crystal, system, theory, remark, result
a-SiO₂ with 4.1 F/nm², "ligand transfer F* + SnCl4 → Cl* + SnFCl3, which hands Cl to a top Si atom (originally bonded to 3 O and 1 F), 1.45 nm² surface cell", r2SCAN+rVV10, "one patch of a glass that a learned potential made; the surface is metastable, as it has a lower form", ΔE_ZPE for the barrier measured from the adsorbed state -0.01 eV; ZPVE correction to the saddle-point energy relative to isolated reactants 0.00 eV; zero-point correction to the adsorption energy before reaction 0.02 eV; ZPVE correction to ΔE_rxn (separated products relative to separated reactants) -0.02 eV
"hydroxylated α-Al2O3(0001), with 15.3 bridging OH per nm²", "reaction O-AlMeCl* + H2O2 → O-AlCl(OMe)* + H2O (oxidant's insertion; following O-H* + AlMe2Cl → O-AlMeCl* + CH4; the grafted Al is bonded to one O and two OH of the surface), 1.37 nm² cell", r2SCAN+rVV10, a structure isn't fully relaxed, ZPE contribution to E_a (from the adsorbed state) -0.04 eV; change in zero-point energy from the separated reactants to the transition state 0.04 eV
clean Cu(110), "reaction H2 → H* + H* (dissociative adsorption), 1.08 nm² surface cell", r2SCAN+rVV10, -, "ZPE(TS) − ZPE(adsorbed state) -0.09 eV; ΔE_ZPE of the TS with respect to the separated reactants 0.00 eV; zero-point energy correction to the adsorption energy before reaction 0.10 eV; zero-point vibrational contribution to the energy of reaction, with the separated reactants as the zero of energy and the product as the final state 0.07 eV"
"2×1-reconstructed Si(001), otherwise H-terminated", "reaction GeH3C4H9(g) → GeH2C4H9* + H* (dissociative adsorption) at neighbouring atoms of two dimers in one row (bare Si and bare Si), 2.36 nm² surface cell", r2SCAN+rVV10, the saddle may be that of another motion, ZPE(TS) − ZPE(adsorbed state) -0.04 eV; ΔE_ZPE of the TS with respect to the separated reactants -0.04 eV
"bare Ge(111), with adatoms and rest atoms (2×2)", "etch step PF3(g) → F (on 1 Ge) + PF2 (on 1 Ge) (PF3 breaking its P-F bond), 1.66 nm² surface cell", r2SCAN+rVV10, -, "zero-point vibrational energy (ZPVE) correction to the barrier height from the adsorbed state -0.01 eV; ΔE_ZPE of the transition state vs. separated reactants 0.00 eV; ZPE correction to the reactant adsorption energy 0.01 eV; zero-point energy difference, product minus isolated reactants 0.01 eV"